{"formula": "CsInMo2O8", "sg": "P-3m1", "case": "on the lattice of RbInMo2O8", "xc": "PBEsol", "lowest zone-center optical phonon frequency (negative if imaginary) [cm-1]": -51.59}
{"formula": "trigonal RhCaO6I", "sg": "P312", "xc": "MACE-MPA-0+D3(BJ) (machine-learned potential)", "lowest zone-center optical phonon frequency (negative if imaginary) [cm-1]": 165.8}
{"formula": "trigonal MoTaSe2Te2", "sg": "P3m1", "case": "(0001) plane strained biaxially by +0.8%", "xc": "r²SCAN+rVV10", "lowest zone-center optical phonon frequency (negative if imaginary) [cm-1]": 19.73}
{"formula": "Ti2SnC", "sg": "R3m", "case": "on the lattice of Ti2GaC", "xc": "PBEsol", "lowest zone-center optical phonon frequency (negative if imaginary) [cm-1]": 120.3}
{"formula": "tetragonal AgCsSe", "sg": "P4/nmm", "xc": "PET-MAD-S 1.6 (machine-learned potential)", "lowest zone-center optical phonon frequency (negative if imaginary) [cm-1]": 38.47}
{"formula": "rhombohedral MoWO6", "sg": "R3m", "case": "under an applied pressure of 6 GPa", "xc": "HSE06", "lowest zone-center optical phonon frequency (negative if imaginary) [cm-1]": -90.42}
{"formula": "triclinic GeB2ZrS3O3", "sg": "P1", "xc": "HSE06", "lowest zone-center optical phonon frequency (negative if imaginary) [cm-1]": 67.99}
{"formula": "cubic ZnCd3O4", "sg": "P-43m", "case": "(110) plane strained biaxially by +1%", "xc": "r²SCAN", "lowest zone-center optical phonon frequency (negative if imaginary) [cm-1]": 75.11}
{"formula": "tetragonal HfCu2MgTe4", "sg": "I-42m", "xc": "PBEsol", "lowest zone-center optical phonon frequency (negative if imaginary) [cm-1]": 38.36}
{"formula": "monoclinic Al2Cu2Te3S", "sg": "C2", "case": "in the unit cell of Cu2Ga2Te3S", "xc": "PBEsol", "lowest zone-center optical phonon frequency (negative if imaginary) [cm-1]": 60.96}
{"formula": "monoclinic Pb4Ge3Sn", "sg": "Cm", "xc": "MACE-MPA-0 (machine-learned potential)", "remark": "doubtful: it relaxed to a cell whose proportions differ from the given one's by over 8%", "lowest zone-center optical phonon frequency (negative if imaginary) [cm-1]": 13.93}
{"formula": "rhombohedral Ga3InBSb5", "sg": "R3m", "xc": "PBEsol", "lowest zone-center optical phonon frequency (negative if imaginary) [cm-1]": 28.62}
{"formula": "V8N", "sg": "Fm-3m", "xc": "r²SCAN", "lowest zone-center optical phonon frequency (negative if imaginary) [cm-1]": -97.55}
{"formula": "Mg2Zn2SSe3", "sg": "P3m1", "case": "+2% uniaxial strain along [11-20], other dimensions held", "xc": "r²SCAN", "lowest zone-center optical phonon frequency (negative if imaginary) [cm-1]": 41.23, "average ε∞": 5.067, "orientationally averaged refractive index in the long-wavelength limit": 2.251}
{"formula": "orthorhombic Zn2CdCaS4", "sg": "Amm2", "xc": "PBEsol", "lowest zone-center optical phonon frequency (negative if imaginary) [cm-1]": 44.68, "average ε∞": 5.674, "orientationally averaged refractive index in the long-wavelength limit": 2.382}
{"formula": "Pt2AuIn", "sg": "P4/mmm", "xc": "MACE-MPA-0 (machine-learned potential)", "lowest zone-center optical phonon frequency (negative if imaginary) [cm-1]": 69.34}